PBE gives the (10-10) facet of PdFe (P6_3/mmc) (4.6-Å-thick slab) a DOS near E_F (about ±0.2 eV) of 0.824 states/eV per atom, a DOS spin polarization near E_F of -60.78 % and a max. atomic spin moment m_s of 3.066 Bohr magnetons. PET-MAD-S 1.6 (machine-learned potential) gives a neutral vacant S site (Va_S) in Hf2CS (R-3m) (pure-element reservoirs, 28-atom supercell) a formation energy E_f of 4.11 eV. PBEsol gives a neutral Ti vacancy in TiNbC2 (P4/mmm) (32-atom cell, from the pure elements) a formation energy E_f of 6.91 eV. PBEsol predicts that CoSi2 (P4/mmm) has a DOS near E_F (about ±0.2 eV) of 0.586 states/eV per atom, a mean Fermi speed of 2.979 10⁵ m/s, a max. atomic spin moment m_s of 0.084 Bohr magnetons and a DOS spin polarization near E_F of -21.68 %. PBEsol predicts that the (10-10) facet of Al2Cu3Co3 (R-3m) (4.7-Å-thick slab) has a DOS near E_F (about ±0.2 eV) of 0.800 states/eV per atom, a DOS spin polarization near E_F of -46.18 % and a max. atomic spin moment m_s of 1.399 Bohr magnetons. r2SCAN+D3(BJ)-ATM+SOC gives a (110)-oriented film of HfSi2 (~11 Å thick, outermost Hf replaced by Nb) a DOS near E_F (about ±0.2 eV) of 0.413 states/eV per atom. PBE+D3(BJ) gives MoSTe (P-3m1) an atomic volume of 20.5 A^3/atom. PBE predicts that the (11-20) facet of CuAgLa (P-6m2) (9.2-Å-thick slab) has a DOS near E_F (about ±0.2 eV) of 0.911 states/eV per atom. SevenNet-l3i5 (machine-learned potential) gives the (10-10) surface of KAgBr2 (P-3m1) (14.7 Å film) a surface energy per unit area of 0.07 J m-2. MACE-MPA-0 (machine-learned potential) predicts that a neutral H interstitial in rutile GeO2 (P42/mnm) (24-atom cell, Ge-rich) has a formation energy E_f of 0.33 eV. SevenNet-l3i5+D3(BJ) (machine-learned potential) gives Al2GaInO6 (R3) a Voigt–Reuss–Hill shear modulus of 96.99 GPa, a VRH Young's modulus of 251.1 GPa, a highest zone-center phonon frequency of the computed cell of 689.5 1/cm, an energy of mixing ΔE_mix (reference states: InAlO3 and GaAlO3, both in space group R32) of 5.187 meV atom⁻¹, a Poisson's ratio ν_H in the Hill approximation of 0.294 and a longitudinal wave velocity of the polycrystalline aggregate of 7.710 km/s. r²SCAN predicts that a neutral C vacancy (site 2 of 3) in Zr4WC5 (R-3m) (30-atom cell) has a DOS near E_F (about ±0.4 eV) of 0.263 states/eV per atom. PBEsol predicts that the (110) facet of ZrHfCN (P4/mmm) (6.9-Å-thick slab) (remark: doubtful: it includes the strain energy of another functional's geometry) has a surface energy per unit area of 1.75 J m-2. LDA (VWN) predicts that TiHf3Si2Ge2 (Fmmm) has a DOS near E_F (about ±0.4 eV) of 0.534 states/eV per atom. HSE06 predicts that a (010)-oriented film of VHfO4 (film thickness ca. 13 Å, Miller indices {110} in the underlying tetragonal lattice, S substitution at the outermost O positions) (remark: doubtful: this k-mesh is coarse for a metal) has a work function Φ of 6.05 eV. PBE0@PBE gives an atomically thin sheet of BiCdO2Cl (P2_1/m) (2-layer stack) a CBM depth below vacuum of 3.50 eV. HSE06@PBE predicts that the (001) surface of rock-salt NaCl (Fm-3m) (8.4 Å film) has a computed electronic band gap of 6.35 eV. Experimentally, bulk NaCl (Fm-3m) has a band gap of 8.7 eV (single crystal, direct). PET-OMat-S (machine-learned potential) gives Hg3Cd3S2Se4 (P3m1) an enthalpy of formation of -0.40 eV per atom. revPBE+D3(BJ) gives the (11-20) facet of Al5As4Sb (R3m) (8.2-Å-thick slab) a computed minimum direct band gap of 1.280 eV. PBEsol+U gives TiHfZr2Ba4O12 (I4mm) (remark: doubtful: it includes the strain energy of another functional's geometry) an energy of mixing ΔE_mix (reference states: Ba2ZrTiO6 and Ba2ZrHfO6, both in space group P4mm) of 5.231 meV atom⁻¹. PBE gives an As-on-C substitution (As_C) in In2CTe (R3m) (1-in-7 replacement) a substitution energy E_sub of -2.80 eV. PBEsol gives ZnCd2MgS4 (I-4) a volumetric mass density of 4.048 g/cc, an average distance from each atom to its closest neighbor of 2.393 Å, a lattice parameter a of 5.668 Å, a length of lattice vector c of 11.30 Å and an average distance from S to its 4 nearest neighbors of 2.455 Å. PBE predicts that a (001) film of NiSi (about 8 Å thick, with Pd for the outermost Ni) has a work function Φ of 4.60 eV. PBE predicts that Al2AsSb (R3m) has an average electron effective mass of 0.09 m0.